Task: estimate the SevenNet-0 (machine-learned potential) result for V2CrTiO8 (C2/m) (remark: doubtful: the cell and its end members may not have kept one structure).
Answer: ΔH_mix relative to CrVO4 (Cmcm) and TiVO4 (Cmcm) 11.89 meV atom⁻¹